First-principles data

With MACE-MPA-0+D3(BJ) (machine-learned potential), we obtain for orthorhombic AgNCO (No. 63) (under biaxial strain of +2% in the (100) plane, other dimensions fixed) a total energy per atom referenced to zero strain of 3.677 meV/atom and a direction-averaged in-plane stress σip (positive for tension) of 1.821 GPa.

With r2SCAN, we obtain for Y2CuZnSb2O2 (P-4m2) a lowest optical-branch frequency at the BZ center (negative for an imaginary mode) of 55.86 cm^-1.